harmonic transition-state theory on optB88-vdW//rev-vdW-DF2 predicts that the reaction Cu(hfac)(cod)* → Cu(CF3C(O)CC(CF3)O)(cod)* + H* on Al-terminated θ-CuAl2(001) precovered with 1.6 CH3CH(CH2)CH3 per nm² (1.83 nm² cell, cod: 1,5-cyclooctadiene, hfac: hexafluoroacetylacetonate) (remark: the same calculation in rev-vdW-DF2 missed its lab check on clean surfaces' barriers; the surface itself rearranges; an adsorbed state may be short-lived; it may split as it lands; the layer has a lower arrangement that the search missed; the layer rearranges into a lower form than its reference; may be too fast, as any rise to the separated fragments isn't counted) has a log10(k1/s⁻¹), forward step, T = 200 °C of -7.3, a log10(k1/s⁻¹), forward step, T = 300 °C of -3.6 and a log10(k1/s⁻¹), forward step, T = 400 °C of -1.0.